{"formula": "reaction Mo((CH3)3CN)2Cl2(g) + 4 (CH3)3CNH2(g) → Mo(s) + 6 HCN(g) + 18 CH3(g) + 2 HCl(g)", "xc": "ωB97M(2) with measured sublimation enthalpies", "remark": "the same calculation in ωB97M-V missed its lab check", "enthalpy change of the reaction at 298 K [eV]": 43.41}